First-principles data

compound; case; functional; minimum La–N distance between central atom and ligand [Å]; longest La–N distance from the central atom to a ligand [Å]; internuclear separation R(La–O) [Å]; ∠N–La–N [deg]; narrowest N–La–O angle [deg]; widest N–La–O angle [deg]
gaseous La(NMe2)2(OH)⁺; doublet, cation of: bis(dimethylamido)(hydroxo)lanthanum; ωB97X-D3(BJ); 2.212; 2.571; 2.124; 91; 98; 109